Calculated properties

Q: What does HSE06-D3//r2SCAN+rVV10 give for SiHCl3 adsorbed on F-terminated Si(100)-(2×1) with one F per dimer atom (coverage 0.85 per nm², reacted: split into SiHFCl2 (with F from the surface, unbound) and Cl (on Si), 1 Si-Cl bond opened) (remark: not checked against measurements; other products may be lower)?
A: The reactive adsorption energy relative to the gas-phase molecule (negative = exothermic) is -0.77 eV.

Task: estimate the RPBE//r2SCAN+rVV10 result for the removal of one surface atom as H2O(g) on rearranged F-bearing amorphous Al2O3 surface at an adsorbed HF coverage of 1.8 nm⁻² (periodic surface cell, 1.11 nm² in area) (remark: not checked against measurements; a rebuilt layer, which a real surface needn't reach; an upper bound; one patch of a glass that a learned potential made).
Answer: lowest removal energy found among the sites, with any ligands supplied by the surface 0.95 eV

Task: estimate the rev-vdW-DF2 result for a 5-atom Mo cluster on α-cristobalite SiO2(101) with 4.9 NH2 per nm² (lowest form found, unreacted with the surface) (remark: the same calculation in r2SCAN+rVV10 missed its lab check; may include a change of the surface itself; rests on an intact structure that is metastable against reacting with the surface; the surface is metastable, as it has a lower form).
Answer: per-atom dissociation energy of the supported cluster into isolated adatoms 3.23 eV, single-atom removal energy, referenced to an isolated adatom on the surface 4.06 eV, excess energy per atom relative to the bulk metal 3.02 eV, Eb = (E_slab + n E_atom − E_cluster/slab)/n 3.74 eV and energy required to break up into separate 3- and 2-atom clusters on the surface 3.91 eV

Q: What does LAK on r2SCAN geometries give for an O atom (bonded to 2 In and 2 Zn; 3.09 Å from the defect) at an O vacancy (charge +2; the missing O was bonded to 3 In; nearest metals In at 1.9 Å, In at 2.1 Å, In at 2.6 Å, Zn at 2.9 Å and Zn at 3.3 Å) in amorphous In-Zn mixed oxide with a molar In-to-Zn ratio of 1:1 (remark: such values missed their lab check; a learned potential made the glass)?
A: The ¹⁷O quadrupole coupling C_Q (eQV_zz/h) is 3.01 MHz.

Q: What does HSE06 on r2SCAN+rVV10 geometries give for layered hexagonal phase of AlN with a scandium cation fraction of 25%, constrained to stay flat (on a wurtzite-phase (0001) template at 0% epitaxial strain, single quasirandom Al36Sc12N48 supercell) (remark: not checked against measurements)?
A: The energy of the highest occupied state measured from the wurtzite film's, with the anions as the common reference is 1.51 eV and the CBM relative to the wurtzite film's CBM (anion-aligned) is -0.49 eV.

Task: estimate the LAK on r2SCAN geometries result for an O atom (bonded to 1 In and 2 Ga; 2.77 Å from the defect) at an O vacancy (charge 0; the missing O was bonded to 2 In and 1 Ga; nearest metals Ga at 1.6 Å, In at 1.8 Å, In at 2.4 Å, Ga at 3.3 Å and Zn at 3.4 Å) in amorphous InGaZnO4 quenched at 3 K/ps (remark: such values missed their lab check; a learned potential made the glass).
Answer: ¹⁷O quadrupole coupling C_Q (eQV_zz/h) 4.55 MHz

Q: What does DFT-r2SCAN give for an O atom (bonded to 2 In and 2 Zn; 3.26 Å from the defect) at an O vacancy (charge +2; the missing O was bonded to 1 In and 3 Zn; nearest metals Zn at 2.0 Å, Zn at 2.3 Å, In at 2.6 Å, Zn at 2.7 Å and Zn at 3.3 Å) in amorphous In-Zn oxide (In:Zn = 1:3) (remark: such values missed their lab check; a learned potential made the glass; the sign means little, as η is near 1)?
A: The ¹⁷O quadrupole coupling C_Q (eQV_zz/h) is 3.70 MHz and the ηQ is 0.91.

Task: estimate the RPBE//rev-vdW-DF2 result for the surface reaction Al(C2H5)2Br_ads → Al(C2H5)2_ads + Br_ads on Al3Sc(111), Al/Sc termination (remark: an earlier saddle may be higher; no saddle was found on the path).
Answer: barrier along the proposed path, relative to the adsorbed reactant 0.01 eV and E_max of the proposed path vs. gas-phase reactant -0.51 eV

Q: What does r2SCAN ΔSCF on r2SCAN+rVV10 geometries give for a surface Hf atom (bonded to 6 O, and to Cl of the adsorbate; 1.5 Å below the adsorbate-free surface's top heavy atom; one of 2 alike) beside reacted Si(nPr)Cl3 (split into C3H7Cl2Si (on Hf and O) and Cl (on Hf)) on HfO2(-111) (monoclinic, hydroxylated, 2.3 terminal OH nm⁻² + 2.3 bridging OH nm⁻²) (0.76 nm⁻² coverage) (remark: its lab check passed, but had no case like this; other products may be lower; less sure for a transition metal in a compound)?
A: The Hf 4f7/2 binding energy shift relative to the substrate peak is 0.09 eV, the initial-state contribution to the Hf 4f7/2 core-level shift relative to the substrate peak is 0.01 eV and the final-state term of ΔEB(Hf 4f7/2) relative to the substrate peak is 0.08 eV.

Task: estimate the r2SCAN-D4//ωB97X-D3(BJ) result for the gas-phase dissociation Ti(iPr)Cl3 → TiCl3 + iPr (remark: not checked against measurements).
Answer: BDE at 0 K 2.04 eV

Q: What does ωB97M-V//r2SCAN+rVV10 give for the reaction O-H* + MoOF4 → O-MoF4(OH)* on amorphous MoO3 with 4.1 × 10¹⁴ OH/cm² (model of Mo native oxide) (1.46 nm² of surface per supercell) (remark: not checked against measurements; one patch of a glass that a learned potential made)?
A: The reaction energy from the separated reactants to the adsorbed products is 0.09 eV.

Task: estimate the r2SCAN+rVV10 result for a free-standing (010) film of 6 cation layers cut from antipolar orthorhombic (Pbca) Hf0.5Zr0.5O2 (indexed on a 10.0 × 5.2 × 5.1 Å cell, Hf and Zr in alternate planes, at +3% biaxial strain, bare) (remark: not checked against measurements; it may have no barrier to the lower form; only metastable).
Answer: ⟨M–O⟩ bond length of 2-coordinated O at the lower-vacuum-level termination 1.96 Å, Bader charge averaged over O sites bound to 2 cations on the face of lower vacuum level -1.22 e, ⟨M–O⟩ bond length of 3-coordinated O at the lower-vacuum-level termination 2.11 Å, Bader charge averaged over O sites bound to 3 cations on the face of lower vacuum level -1.34 e, ⟨M–O⟩ bond length of 4-coordinated O at the lower-vacuum-level termination 2.21 Å and Bader charge averaged over O sites bound to 4 cations on the face of lower vacuum level -1.37 e

Task: estimate the transition-state theory on r2SCAN+rVV10 result for the reaction C5H7O2* + H2O → Hacac + OH* at a full inhibitor layer of acetylacetone (enol) (bound by Hacac + OH* → C5H7O2* + H2O; 2.8 per nm²) on wurtzite CoO(0001) with 5.7 bridging OH per nm² (a model of cobalt's native oxide) (1.40 nm² cell, gas at 10 Pa) (remark: this method missed its lab check on layers' densities and losses; a higher saddle may lie on the way; a lower path may exist; includes a rearrangement of the surface; the saddle may be that of another motion).
Answer: activation energy of the reaction from the adsorbed state, from the local Arrhenius slope at 250 °C 1.62 eV, log10 of the pre-exponential factor for the reaction from the adsorbed state in s⁻¹ at 250 °C 13.8 and log10 k_fwd (k_fwd in s⁻¹, adsorbed reactant) at 250 °C -1.9

Q: What does PBEsol (partly with r2SCAN force constants) + T-matrix and Boltzmann transport give for Ag at the Al position in AlN (defects of charge -2 at 1 × 10²⁰ cm⁻³, no scattering by free electrons or holes) (remark: the same calculation in r2SCAN missed its lab check on dopants that give free carriers; the defect's scattering is probably a little low; from a small supercell, whose images affect the defect strongly)?
A: The mean phonon-defect scattering rate τ⁻¹ at 2 THz from the force-constant perturbation VK alone is 0.64 ns⁻¹, the mean phonon-defect scattering rate τ⁻¹ at 3 THz from the force-constant perturbation VK alone is 4.7 ns⁻¹, the mean phonon-defect scattering rate τ⁻¹ at 4 THz from the force-constant perturbation VK alone is 100 ns⁻¹, the mean phonon-defect scattering rate τ⁻¹ at 6 THz from the force-constant perturbation VK alone is 100 ns⁻¹, the mean phonon-defect scattering rate τ⁻¹ at 8 THz from the force-constant perturbation VK alone is 140 ns⁻¹ and the mean phonon-defect scattering rate τ⁻¹ at 12 THz from the force-constant perturbation VK alone is 130 ns⁻¹.

Task: estimate the r2SCAN ΔSCF result for the Ge-F pair (Ge_{In}–F_{i}) in bixbyite In2O3 (charge 0, on the In site with 6 O at 2.18 Å, atom: Ge with 6 O at 1.84 to 1.98 Å, part of the defect) (remark: such values missed their lab check).
Answer: Ge 2p binding energy minus that of germanium substituting for indium in charge state +1 -0.45 eV, Ge 2p initial-state CLS vs. Ge_In (q = +1) -0.46 eV and final-state contribution to the Ge 2p core-level shift relative to Ge on the In site in charge state +1 0.01 eV

Task: estimate the DFT (LDA) result for monoclinic (P21/c) HfO2 with Y on 12.5% of the cation sites and Ta on 12.5% of the cation sites (stress-free, one quasi-random Hf24Y4Ta4O64 cell) (remark: not checked against measurements).
Answer: shortest pseudocubic lattice parameter 5.065 Å, intermediate-length cell edge in the pseudocubic setting 5.166 Å and longest cell edge in the pseudocubic setting 5.219 Å

Q: What does r2SCAN + Landauer transport give for the Σ3 (77-2)/(1 1 10)[1-10] asymmetric tilt grain boundary in bcc W (remark: this method missed its lab check; may not be converged)?
A: The resistance–area product (RA) is 1.63 fΩ m², the mean probability of electron backscattering into the (77-2) grain for incidence from that grain is 56.4 %, the mean probability of electron backscattering into the (1 1 10) grain for incidence from that grain is 59.6 % and the Landauer conductance per unit area is 0.3561 ×10¹⁵ S/m².

Task: estimate the RPBE//rev-vdW-DF2 result for atomic O adsorbed on Ru(0001) precovered with 1.3 (Cp) per nm² (1.59 nm² cell) (remark: the same calculation in rev-vdW-DF2 missed its lab check on clean surfaces).
Answer: formation energy referenced to gas-phase H2O and H2 -0.14 eV

Task: estimate the DD-PBE0 + transition-state theory with r2SCAN prefactors result for a doubly H-occupied O vacancy in amorphous indium gallium zinc oxide (In:Ga:Zn = 5:1:3) (mean of the values at the individual sites) (remark: a learned potential made the glass; not checked against measurements).
Answer: log10(k/s⁻¹) of the lowest-barrier metal-to-metal H hop at 100 °C, q = 0 2.3, log10(k/s⁻¹) of the lowest-barrier metal-to-metal H hop at 250 °C, q = 0 5.5 and log10(k/s⁻¹) of the lowest-barrier metal-to-metal H hop at 400 °C, q = 0 7.3

Q: What does r2SCAN+rVV10 give for the reaction In(CH3)2* → InCH3* + CH3* (decomposition of an adsorbed fragment; the group's CH3 moves to a surface Ga atom that is three or more bonds from its site, and its In atom bonds to a surface N atom that is two bonds from its site) at two bonded surface atoms (Ga-H and N-In(CH3)2) on otherwise clean GaN(10-10) (1.32 nm² cell) (remark: this method missed its lab check on barriers; the surface rearranged as it relaxed)?
A: The activation barrier is 0.14 eV and the Ea,rev is 0.42 eV.

Q: What does DFT-r2SCAN give for a near-interface Si dangling bond backed by three Si, Al2O3 on Si(001) (0.9 Å into the Si from interface 1, the upper (001) face of Si against Al2O3, total charge 0, reaction: Si• + H2O → Si-OH + H) (remark: one path at one site in one model; the bonds that change differ from those named; the released atom ends up bonded, not free; not checked against measurements)?
A: The transition-state energy relative to the isolated neutral dangling bond and gas-phase H2O is 0.10 eV and the energy of the final state with respect to the neutral dangling bond plus free H2O is -1.83 eV.

Q: What does r2SCAN+rVV10//rev-vdW-DF2 give for the H-elimination step cyclo[CH2CH2CH2CH2CH2CH2]* → cyclo[CH2CH2CH2CH2CH2CH]* + H* on an Co(0001) slab (remark: the same calculation in rev-vdW-DF2 missed its lab check)?
A: The intrinsic activation energy of the surface step, from the adsorbed reactant is 0.91 eV and the ETS − E(gas-phase reactant) is 0.22 eV.

Task: estimate the ωB97X-D3(BJ) result for gaseous GaFI2⁺ (doublet, cation of: fluorodiiodogallium).
Answer: Ga Hirshfeld charge 0.65 e, F Hirshfeld charge -0.22 e, partial charge per I atom (Hirshfeld) 0.28 e, spin population (Hirshfeld) of the gallium atom 0.01, spin population (Hirshfeld) of the fluorine atom 0.00 and Hirshfeld spin population on each I atom 0.50

Task: estimate the PBE0-D3(BJ)//ωB97X-D3(BJ) result for the gas-phase dissociative ionization e⁻ + PdCp(OH) → PdCp⁺ + OH + 2 e⁻ (remark: not checked against measurements; a ground state's spin is unsure).
Answer: 0 K thermochemical threshold energy 9.53 eV

Task: estimate the PBE0-D3(BJ)//ωB97X-D3(BJ) result for the gas-phase dissociation TaCl4(SMe) → TaCl4 + SMe (remark: not checked against measurements).
Answer: BDE at 0 K 2.74 eV

Q: What does r2SCAN with HSE06 band edges give for Hf at the Li position in rhombohedral LiNbO3 (space group R3c) (atoms exchanged with reservoirs of the pure elements) (remark: not checked against measurements)?
A: The formation energy (EF = Eg/2) is -5.67 eV and the equilibrium charge state for a mid-gap Fermi level is 3 e.

Q: What does DFT-PBEsol give for wurtzite AlN:Mg,Hf (12.5 cation% Mg, 12.5 cation% Hf, substituted only in every second basal plane) (Al36Mg6Hf6N48 periodic cell, no epitaxial constraint, relaxed lattice)?
A: The c-axis longitudinal speed of sound under open-circuit conditions is 8.23 km/s.

Task: estimate the HSE06 on r2SCAN+rVV10 geometries result for Y dopant on the Hf site at the 180° (100) domain wall in orthorhombic Pca2_1 HfO2 (with the tetragonal pattern reversed and the polar layers in register, charge -1, defect at (0, 0, 0) of the non-polar parent's cell, one defect per 51 Å² of wall, wall moving with oxygen crossing the cation plane) (remark: not checked against measurements).
Answer: energy barrier for moving the defect-free domain wall over the same wall area 0.097 eV

Q: What does DFT-r2SCAN give for cubic C (space group Fd-3m) (uniaxial tension along [100] superimposed on a constant hydrostatic pressure of 4 GPa, other stress components relaxed, stress and strain relative to the hydrostatic state)?
A: The length of the most stretched C–C bond at 12.5% tensile strain is 1.598 Å, the length of the most stretched C–C bond at 15% tensile strain is 1.613 Å, the length of the most stretched C–C bond at 17.5% tensile strain is 1.628 Å, the length of the most stretched C–C bond at 20% tensile strain is 1.645 Å, the length of the most stretched C–C bond at 22.5% tensile strain is 1.662 Å and the length of the most stretched C–C bond at 25% tensile strain is 1.679 Å.

Q: What does TASK on r2SCAN geometries give for 4H-SiC (P63mc) doped with indium to 1.0×10²¹ cm⁻³ (2.08% of the silicon sites) (dopants: neutral and periodic, site: hexagonal, neighbors: 4 C, lattice: undoped r2SCAN, site symmetry: 3m, SOC: off) (remark: not checked against measurements; another form is close in energy, and other methods may prefer it)?
A: The doping-induced valence band edge shift (aligned at the host cores) is 0.123 eV, the spectral weight retained by the valence band edge is 77 %, the In share of the VB edge is 5.4 %, the ΔEC on doping (host-core aligned) is 0.082 eV, the unfolded spectral weight of the conduction band minimum is 97 % and the In character at the bottom of the conduction band is 1.2 %.

Task: estimate the r2SCAN ΔSCF on r2SCAN+rVV10 geometries result for a Si atom (bonded to N and 3 C) of intact adsorbed SiMe3(NMe2) on clean Cu(111) surface (1.14 nm⁻² coverage) (remark: not checked against measurements; the hole is probably overscreened in this small cell).
Answer: core-level Si 2p3/2 binding-energy shift (relative to Si bonded to N and 3 C in gaseous SiMe3(NMe2), after adding the adsorbate-free surface's work function) 0.06 eV and final-state (screening) part of the Si 2p3/2 shift (relative to Si bonded to N and 3 C in gaseous SiMe3(NMe2), after adding the adsorbate-free surface's work function) -1.62 eV

Q: What does a mean-field microkinetic model on optB88-vdW//rev-vdW-DF2 (worse than guessing on published processes) give for TaI5/Si3H8 thermal ALD of TaSi2 (TaI5 dosed first) on Si-terminated TaSi2(10-12) (doses: 10 Pa for 2 s then 100 Pa for 10 s, with 5 s purges) (remark: this model missed its lab check; growth from the precursor alone may be false; saturation is unsure, as dense layers rebuild the surface; no growth of TaSi2; that may be false, as this functional puts deposition too far uphill; the outcome rests on a by-product's vapour pressure, which is very unsure)?
A: The net areal density of Si atoms added per cycle at 200 °C is 0.12 atoms/nm² and the net areal density of Ta atoms added per cycle at 200 °C is 0.060 atoms/nm².